Task: estimate the SCAN+rVV10 result for TiSiC2 (space group P-4m2, #115) (+2.4% strain applied along the [100] axis).
Answer: energy relative to the unstrained cell 6.019 meV/atom and uniaxial stress, positive in tension 6.978 GPa

Task: estimate the AM05 result for Ni2Sc2Ge (space group Immm, #71) ((010) in-plane biaxial strain of +3%, no out-of-plane cell relaxation).
Answer: density of states within about 0.2 eV of the Fermi level 0.790 states/eV per atom

Task: estimate the PBEsol result for Sn2Ba3O7 (space group Cmmm, #65) (+2% isotropic strain within the (001) plane).
Answer: calculated band gap 1.79 eV

Q: What does optPBE-vdW give for ordered AlI0.5Br0.5 (space group C2/m, #12)?
A: The formation energy is -0.69 eV per atom.

Task: estimate the Stillinger-Weber (force field) result for Zn2HgCdSe4 (space group P-42m, #111).
Answer: elastic constant C44 27.01 GPa, Poisson's ratio (Hill average) 0.309, longitudinal speed of sound in a polycrystal 3.857 km/s, transverse speed of sound in a polycrystal 2.026 km/s and elastic Debye temperature 230.1 K

Q: What does PBEsol give for AlIn2P2As (space group P3m1, #156) ((0001) in-plane biaxial strain of -4.5%, no out-of-plane cell relaxation)?
A: The energy relative to the unstrained cell is 57.45 meV/atom and the mean in-plane stress, positive in tension is -9.119 GPa.

Task: estimate the PBEsol+SOC result for HfVSi2O7 (space group C2).
Answer: largest spin moment on one atom 2.578 μB and largest orbital moment on one atom, in size 0.049 μB

Task: estimate the PET-OMAD-S (machine-learned potential) result for TiIn3N4 (space group Pm).
Answer: shear modulus (Hill average) 40.88 GPa, Young's modulus (Hill average) 111.2 GPa, Poisson's ratio (Hill average) 0.361, longitudinal speed of sound in a polycrystal 5.451 km/s, transverse speed of sound in a polycrystal 2.545 km/s and elastic Debye temperature 347.9 K

Task: estimate the MACE-MPA-0+D3(BJ) (machine-learned potential) result for ZnMgHgS2Se (space group Pm, #6).
Answer: bulk modulus 57 GPa

Task: estimate the HSE06 result for Ag4CuCd (space group C2/m, #12).
Answer: density of states within about 0.2 eV of the Fermi level 0.237 states/eV per atom, shear modulus (Hill average) 23.28 GPa, Young's modulus (Hill average) 64.23 GPa, Poisson's ratio (Hill average) 0.379, longitudinal speed of sound in a polycrystal 3.506 km/s and transverse speed of sound in a polycrystal 1.547 km/s

Task: estimate the r2SCAN result for BaMgAg2Al2 (space group P-3m1).
Answer: volume 24.1 Å³ per atom

Q: What does PBEsol give for AlGa2P3 (space group Cmc21, #36)?
A: The formation energy is -0.46 eV per atom.

Task: estimate the r2SCAN result for Al2GaAsN2 (space group P3m1, #156).
Answer: density 4.338 g/cm³, mean distance to the nearest neighbour 2.039 Å, lattice constant a 3.177 Å, lattice constant c 19.84 Å and mean distance from the N site to its 4 nearest neighbours 1.926 Å

Task: estimate the AM05 result for SrMg2Br6 (space group P-62m, #189).
Answer: hole mass (harmonic mean over directions) 0.730 m_e

Task: estimate the r2SCAN result for CdCo3Al2 (space group P4/mmm).
Answer: density of states within about 0.2 eV of the Fermi level 0.392 states/eV per atom, Drude plasma energy (mean over directions) 3.853 eV, Drude plasma energy (in the basal plane) 4.118 eV, Drude plasma energy (along c) 3.257 eV, resistivity times mean free path, ρλ (mean over directions) 15.26 10⁻¹⁶ Ω m² and resistivity times mean free path, ρλ (in the basal plane) 13.08 10⁻¹⁶ Ω m²

Task: estimate the PBEsol result for SrSbO3 (space group R-3, #148).
Answer: static dielectric constant 46.7